{"formula": "TiMoCu2", "sg": "P-6m2", "xc": "SevenNet-0 (machine-learned potential)", "E_f [eV atom⁻¹]": 0.10}
{"formula": "LiKTe", "sg": "No. 129", "case": "at 1 GPa", "xc": "DFT (PBEsol)", "m_e* [m_0]": 0.24}